DFT results

crystal & symmetry & system & theory & remark & result \\
\hline
ZrNbO4F & P2221 & La substituting for Zr, 1 in 4 & DFT-PBEsol & - & computed widest gap near the Fermi level 3.193 eV; computed gap between filled and empty levels 0.000 eV \\
Ni$_{5}$Ge (1 1 0) & Cmme & 6.0 Å film & AM05 & - & work function 4.81 eV \\
Sn$_{3}$HfS$_{6}$Se$_{2}$ & P3m1 & neutral vacant sulfur site (VS) (site 2 of 6), 36-atom cell, from the pure elements & HSE06+D3(BJ) & doubtful: it includes the strain energy of another functional's geometry & defect formation energy 1.94 eV \\
Pb$_{2}$ZnRh$_{4}$Fe & P4/mmm & - & DFT-HSE06 & - & density of states within about 0.4 eV of the Fermi level 0.309 states/eV per atom; spin polarisation near the Fermi level -32.82 %; largest spin moment on one atom 3.663 μB \\
Mo$_{2}$NbHfN$_{4}$ & P3m1 & neutral vacant niobium site (VNb), 32-atom cell & DFT-PBEsol & - & density of states within about 0.4 eV of the Fermi level 0.455 states/eV per atom \\
Zr$_{4}$N$_{5}$ & - & slab model of the (100) surface, about 11 Å thick, with O for the outermost N & DFT-r2SCAN & - & density of states within about 0.2 eV of the Fermi level 0.249 states/eV per atom \\
GaAlMg$_{2}$S$_{5}$ & C2/m & - & r2SCAN+D3(BJ) & - & hole mass (harmonic mean over directions) 0.859 m_e; energy of mixing from Mg2Ga2S5 and Mg2Al2S5 in the P-3m1 structure 0.325 meV/atom \\
RaO (11$\bar{2}$0) & P6$_{3}$/mmc & 15.5 Å film & r2SCAN+SOC & - & computed band gap 1.28 eV \\
ordered YPt$_{2}$Ge$_{1.5}$Si$_{0.5}$ & P$\bar{4}$m2 & - & DFT-r2SCAN & - & density of states within about 0.4 eV of the Fermi level 0.444 states/eV per atom \\
Ta2W4CN5 & P3m1 & Ti substituting for W (site 1 of 4), 6.25% Ti & DFT-r2SCAN & - & density of states within about 0.4 eV of the Fermi level 0.312 states/eV per atom \\
ScAsTe & P4/nmm & - & DFT-r2SCAN & - & lattice constant a 3.910 Å; lattice constant c 8.770 Å \\
CoNiCu3 & - & (11-20) film, about 7 Å thick, with Pt for the outermost Co & DFT-PBEsol & - & density of states within about 0.2 eV of the Fermi level 0.792 states/eV per atom; spin polarisation near the Fermi level -48.11 %; largest spin moment on one atom 1.655 μB \\